[r2SCAN+U] CuAuCrO5 in Pbcm: mean atomic volume = 14 Å³/atom
[r2SCAN meta-GGA] Cu2Ge2O5 in Cc: ΔEf = -1.3 eV atom⁻¹